First-principles data

- free-standing (100) slab of cubic (Fm-3m) HfO₂ with 8 cation layers, bare surfaces, constrained to its original symmetry: r2SCAN+rVV10 (remark: not checked against measurements; keeps its phase only while its symmetry is held) average bond length d_avg in cation layer 1 from the surface (mean of both sides of the slab) 2.050 angstrom, average bond length d_avg in cation layer 2 from the surface (mean of both sides of the slab) 2.177 angstrom, average bond length d_avg in cation layer 3 from the surface (mean of both sides of the slab) 2.179 angstrom, average bond length d_avg in cation layer 4 from the surface (mean of both sides of the slab) 2.181 angstrom
- free-standing (100) slab of antipolar orthorhombic (Pbca) ZrO₂ with 6 cation layers, indexed with a = 10.1 Å, b = 5.3 Å, c = 5.1 Å, no adsorbates: r2SCAN+rVV10 (remark: not checked against measurements) average bond length d_avg in cation layer 1 from the surface (mean of both sides of the slab) 2.088 angstrom, average bond length d_avg in cation layer 2 from the surface (mean of both sides of the slab) 2.147 angstrom, average bond length d_avg in cation layer 3 from the surface (mean of both sides of the slab) 2.153 angstrom